Simulation summary

[r2SCAN+rVV10//rev-vdW-DF2] IrCl₃ adsorbed on CH₃-precovered Ir(111) with 7.8 CH₃ per nm², 1.03 nm² cell (remark: the same calculation in rev-vdW-DF2 missed its lab check on clean surfaces): adsorption energy E_ads (negative = bound) = -2.85 eV
[HSE06 hybrid DFT] tetragonal SrTiO₃ (space group I4/mcm), Ni-on-Ti substitution, charge -2, spin 1, about C4h symmetry, nucleus: Ti with 6 O at 1.82 to 2.05 Å, 3.85 Å from the atom with the most spin, mean of 6 alike (remark: some of the distortion may be the host's own): spin density integrated over the atom's Voronoi cell = 0.010 electrons, s-projected spin magnetization within the atom's PAW sphere = 0.001 electrons, Np↑ − Np↓ in the atom's PAW sphere = 0.002 electrons, atomic d spin population ρd (PAW sphere) = 0.011 electrons